With MVS, we obtain for the (101̄0) surface of ScAgSe₂ [P3̄m1] (thickness t = 13.4 Å) a theoretical energy gap of 1.4 eV.
Calculations on Zr₂AuAl₃ [R3̄m] with r2SCAN meta-GGA yield a density of states N(E) averaged over approximately EF ± 0.4 eV of 0.661 states/eV per atom.